First-principles data

Y<sub>4</sub>AgTe (P2<sub>1</sub>/m, No. 11)
functional: r²SCAN+rVV10
shear modulus μ: 28 GPa
modulus of elasticity in tension: 72 GPa

Sr<sub>2</sub>V<sub>3</sub>O<sub>9</sub> (Cc, No. 9)
functional: r2SCAN
shear modulus μ: 40 GPa
modulus of elasticity in tension: 105 GPa